HSE03 predicts that a vanadium-on-Mo substitution (14-fold site) in Co3 Mo4 in P6/mmm, no. 191 (6.25% V-doped) has a density of states within about 0.4 eV of the Fermi level of 0.712 states/eV per atom.

DFT-HSE06 gives Sb substituting for Si in Zr5Si3N in P63/mcm (1 in 12) a density of states within about 0.4 eV of the Fermi level of 0.315 states/eV per atom.

OFR2 predicts that Sn substituting for Si in LaPd2Al4Si in P4/nmm (1 in 4) has a density of states within about 0.4 eV of the Fermi level of 0.359 states/eV per atom.

r2SCAN+SOC predicts that a Mg-on-Nb substitution (Mg_Nb) (site 2 of 2) in Ir1 Nb1 in Pmma, no. 51 (1 out of 12) has a density of states within about 0.4 eV of the Fermi level of 0.704 states/eV per atom.

MS-B86bl predicts that a neutral Co-on-Ni antisite defect (Co_Ni) (site 1 of 4) in Al7 Co3 Ni4 in Pm, no. 6 (28-atom simulation cell) (remark: doubtful: the cells may be in different spin or electronic states, so their differences needn't come from the stated change) has a density of states within about 0.4 eV of the Fermi level of 0.378 states/eV per atom.

DFT-PBEsol predicts that Fe1 Mn2 Ni6 Pt3 in P4/mmm, no. 123 has a density of states within about 0.4 eV of the Fermi level of 0.929 states/eV per atom, a spin polarisation near the Fermi level of -5.21 % and a largest spin moment on one atom of 3.370 μB.

HISS predicts that Pb substituting for Al in PdAl2 in Fm-3m (12.5% Pb) (remark: doubtful) has a density of states within about 0.4 eV of the Fermi level of 0.323 states/eV per atom.

DFT-r2SCAN predicts that a Sn-on-In substitution (Sn_In) (site 5 of 5) in Al2 As4 In5 N3 in R3m, no. 160 (1 out of 15) has a density of states within about 0.4 eV of the Fermi level of 0.062 states/eV per atom.

r2SCAN+SOC predicts that a neutral Mg vacancy defect (Vac_Mg) in Al1 Ga6 Mg1 in P4/mmm, no. 123 (32-atom simulation cell) has a density of states within about 0.4 eV of the Fermi level of 0.348 states/eV per atom.

HISS gives Hf1 Ir6 Zr1 in P4/mmm, no. 123 a density of states within about 0.4 eV of the Fermi level of 0.432 states/eV per atom.

DFT-r2SCAN gives a Fe-on-Pt substitution (Fe_Pt) (10-fold site) in Ge2 Pt7 Zr1 in Fmmm, no. 69 (1 out of 21) a density of states within about 0.4 eV of the Fermi level of 0.301 states/eV per atom, a spin polarisation near the Fermi level of -7.82 %, a net spin moment of the cell of 2.386 μB and a largest spin moment on one atom of 2.835 μB.

OFR2 predicts that Cu2 O3 Sr1 in Cmmm, no. 65 has a density of states within about 0.4 eV of the Fermi level of 0.306 states/eV per atom.